Simulation summary

Ta₂WMo₈ (001) (No. 12), 20.5 Å thick layer by SG4 => electronic density of states near the Fermi level (within about 0.2 eV) 0.691 states/eV per atom